hexagonal lanthanum oxide, (V$_\text{O}$–Y$_\text{La}$) defect complex, charge +1, spin 1/2, on the O site with 6 La at a mean 2.73 Å, about Cs symmetry, nucleus: La with 6 O at 2.30 to 2.72 Å, with the most spin, mean of 2 alike | DD-PBE0 on HSE06 geometries (remark: the isotropic part lacks core polarization) | isotropic part of the ¹³⁹La hyperfine tensor: 128 MHz | lanthanum-139 axial hyperfine parameter b (with A∥ = a + 2b): 22.4 MHz
ordered Hf$_{0.5}$Zr$_{0.5}$O$_{2}$ in Pc, (La$_\text{Zr}$–Ga$_\text{Hf}$) defect complex, polar orthorhombic phase, Hf and Zr in alternate (001) planes, charge -1, spin 1/2, about C1 symmetry, nucleus: La with 8 O at 2.32 to 2.78 Å, part of the defect, 4.43 Å from the atom with the most spin | DFT-HSE06 (remark: this charge is never the stable one; the isotropic part lacks core polarization) | isotropic part of the ¹³⁹La hyperfine tensor: 59.3 MHz | lanthanum-139 axial hyperfine parameter b (with A∥ = a + 2b): 22.9 MHz